Calculated properties

We ran HSE06 hybrid DFT on the (110) surface of MnFe5Ni4 (P4mm) (3.4 Å film) and found that its magnetization M is 2.37 μB per atom.

We ran PET-OMat-S (machine-learned potential) on scheelite-type WSrO<sub>4</sub> and found that its volume is 15.3 Å3/atom.